Computed values

Within PBEsol+D3, Al3As2Sb in P3m1 (remark: without LO-TO splitting) is found to have a highest optical phonon frequency at Γ of 377 cm-1.
lithium fluorosulfonate in C2/m (ε_biax = +1.5% in the (001) plane) was studied in rVV10 (remark: without LO-TO splitting), where its highest optical phonon frequency at Γ equals 1261 cm-1.
Within DFT-r2SCAN, CaAg2TiS4 in I-4 (remark: without LO-TO splitting) is found to have a highest optical phonon frequency at Γ of 406 cm-1.
AsGa3N4 in R3m (in the InGa3N4 lattice) was studied in DFT-PBEsol (remark: without LO-TO splitting), where its highest optical phonon frequency at Γ equals 643 cm-1.
Rb2BeO2 in Ibam was studied in SevenNet-0 (machine-learned potential) (remark: without LO-TO splitting), where its highest optical phonon frequency at Γ equals 717 cm-1.
Within DFT-PBEsol, Ba2Sr3Pd in Immm (ε_biax = -0.8% in the (001) plane) (remark: without LO-TO splitting) is found to have a highest optical phonon frequency at Γ of 147 cm-1.
SrPdAu4 in P-6m2 was studied in DFT-HSE06 (remark: without LO-TO splitting), where its highest optical phonon frequency at Γ equals 181 cm-1.
Within DFT-HSE06, HfFe4Au in F-43m (remark: without LO-TO splitting) is found to have a highest optical phonon frequency at Γ of 357 cm-1.